cubic TiO (Pm-3m) by r2SCAN+U → shear modulus μ 102 GPa, E 261 GPa
trigonal Sb2B3N3Te3 (P321) by DFT-r2SCAN → shear modulus μ 26 GPa, E 65 GPa
triclinic MoGeSiP6 (P1) by r2SCAN+rVV10 → shear modulus μ 90 GPa, E 218 GPa
YFe4Si2 (Pnnm) by DFT-r2SCAN → shear modulus μ 76 GPa, E 192 GPa
trigonal CrRuTcO3F6 (P3c1) by r2SCAN+U → shear modulus μ 53 GPa, E 117 GPa
CuCr4VS8 (Pmma) by DFT-r2SCAN → shear modulus μ 41 GPa, E 109 GPa
Ca2(BO3)F (Pnma) by DFT-r2SCAN → shear modulus μ 41 GPa, E 106 GPa
orthorhombic ordered CrSeI0.5Br0.5 (Imm2) by r2SCAN+rVV10 → shear modulus μ 20 GPa, E 51 GPa
monoclinic BeBH4 (C2/m) by DFT-r2SCAN → shear modulus μ 7 GPa, E 17 GPa
tetragonal Mn2Nb5O4 (I4/mmm) by DFT-r2SCAN → shear modulus μ 139 GPa, E 351 GPa
cubic BaSiF6 (F-43m) by DFT-r2SCAN → shear modulus μ 9 GPa, E 25 GPa
hexagonal Co3Ni4B3 (P63mc) by DFT-r2SCAN → shear modulus μ 92 GPa, E 242 GPa
MnIr2B (P-6m2) by DFT-r2SCAN → shear modulus μ 139 GPa, E 350 GPa
monoclinic Mn2Cu2ZnAl (C2/m) by DFT-r2SCAN → shear modulus μ 77 GPa, E 188 GPa
tetragonal Cs3SI (P4/nmm) by DFT-r2SCAN → shear modulus μ 6 GPa, E 16 GPa
monoclinic La2CuFeO6 (P21/c) by r2SCAN+U → shear modulus μ 79 GPa, E 203 GPa